First-principles data

a-InGaZnO4 obtained at a quenching rate of 3 K ps⁻¹, O atom (bonded to 1 In, 1 Ga and 2 Zn; to 1 In, 1 Ga and 1 Zn without the defect; 3.87 Å from the defect) at an O vacancy holding two H (charge +2; as one H on metal and a hydroxyl; the missing O was bonded to 2 In, 1 Ga and 1 Zn; nearest metals Ga at 1.9 Å, Zn at 2.1 Å, In at 2.3 Å, In at 2.5 Å and Zn at 3.3 Å) by DFT (r2SCAN) (remark: such values missed their lab check; a learned potential made the glass; the sign means little, as η is near 1) => ¹⁷O C_Q 4.11 MHz, asymmetry parameter of the nuclear quadrupole interaction 0.91